crystal; symmetry; case; theory; result
Hf2GeTiO8; P-4m2; on the lattice of Hf2ZrTiO8; PBEsol; "mean nearest-neighbour (NN) spacing 1.984 angstrom; average nearest-neighbor distance at the 4-coordinate Ge site 1.966 angstrom"
Pb2Si2CGe3; Cmm2; using the Sn2Si2CGe3 cell parameters; LDA; mean nearest-neighbour (NN) spacing 2.218 angstrom